Simulation summary

With r2SCAN+U, we obtain for Mn2HfGe4O12 [P4/nbm] a sizes of spin moments (with spin-orbit coupling, Mn) of 4.22 μB.
With DFT-r2SCAN, we obtain for ScPt2Cu [No. 123] a reflectance (450 nm) of 61 %, a reflectance (550 nm) of 60 %, a reflectance (633 nm) of 64 % and a reflectance (650 nm) of 64 %.
With DFT-r2SCAN, we obtain for MgRuRh6 [No. 123] an interband ε2 (0.5 eV) of 121, an interband ε2 (0.75 eV) of 97, an interband ε2 (1 eV) of 94, an interband ε2 (1.25 eV) of 89, an interband ε2 (1.5 eV) of 63 and an interband ε2 (2 eV) of 36.
Calculations on Li2PuSbS4 [No. 10] with DFT-r2SCAN yield an electrons per atom (filled shells, S 3p) of 4.8 and a band centre from the valence band top (filled shells, S 3p) of -3.12 eV.
With DFT-r2SCAN, we obtain for Rh5Ga3 [No. 65] a shear modulus of 75.1 GPa, a Young's modulus of 202 GPa, a Poisson ratio of 0.35, a density of 10.9 g/cm³, a hydrostatic bulk modulus of 219 GPa and a universal anisotropy index of 2.2.
Calculations on Ba6Au5P [No. 71] with DFT-r2SCAN yield a formation energy of -0.85 eV/atom.
With DFT-r2SCAN, we obtain for RbSrIrH6 [F-43m] an energy above hull of 0.0 meV/atom, a cohesive energy of 3.23 eV/atom, a density of 4.96 g/cm³ and a formation energy with spin-orbit coupling of -0.596 eV/atom.
With DFT-r2SCAN, we obtain for Zr2NiSi3 [No. 69] a unscreened plasma energy of free electrons of 2.40 eV, a least unscreened plasma energy over polarisations of 2.13 eV, a lowest plasmon of 18.49 eV, a sunlight absorbed by an opaque piece of 46 %, a daylight through a 10 nm film of 21 % and a width of hyperbolic range of 0.00 eV.
With r2SCAN+rVV10, we obtain for In2Sn2Bi3 [Cmmm] a resistivity times mean free path along worst axis of 10.5 ×10⁻¹⁶ Ω m².
Calculations on CsKSnSeS2 [No. 12] with r2SCAN+rVV10 yield an elastic constant (C44) of 0.9 GPa, an elastic constant (C55) of 15.0 GPa, an elastic constant (C66) of 4.3 GPa, an elastic constant (C15) of 7.2 GPa, an elastic constant (C25) of -0.1 GPa and an elastic constant (C35) of -3.5 GPa.
Calculations on Y4InTe2 [No. 63] with r2SCAN+rVV10 yield a states at the Fermi level per eV per atom of its element (Y 4d) of 0.90, a states at the Fermi level per eV per atom of its element (In 5s) of 0.008, a states at the Fermi level per eV per atom of its element (In 5p) of 0.21, a states at the Fermi level per eV per atom of its element (Te 5s) of 0.006 and a states at the Fermi level per eV per atom of its element (Te 5p) of 0.053.
Calculations on YMgIr [No. 62] with DFT-r2SCAN yield a plasma frequency of 3.58 eV, a rms Fermi velocity of 4.97 ×10⁵ m/s, a resistivity times mean free path of 21.1 ×10⁻¹⁶ Ω m², a lowest plasma frequency of 3.41 eV, a highest plasma frequency of 3.84 eV and a resistivity times mean free path along best axis of 16.5 ×10⁻¹⁶ Ω m².
With DFT-r2SCAN, we obtain for Y3MgPd8 [No. 160] an absorption of a small sphere in water (400 to 700 nm) of 17 μm²/μm³ and an absorption of a small sphere in water (700 to 1350 nm) of 5.7 μm²/μm³.
Calculations on Pb6HgCl12 [No. 148] with r2SCAN+rVV10 yield an energy above hull of 110 meV/atom, a cohesive energy of 3.12 eV/atom, a density of 5.40 g/cm³ and a formation energy with spin-orbit coupling of -1.173 eV/atom.
With DFT-r2SCAN, we obtain for V4GaSnN2 [No. 187] a sizes of spin moments (with spin-orbit coupling, V) of 1.06 μB.
With r2SCAN+rVV10, we obtain for RbNdGeS4 [No. 11] a hole mass (along b) of 0.33 m_e, a hole mass (at 5° from a) of 4.4 m_e and a hole mass (at 5° from the normal to the ab plane) of 12 m_e.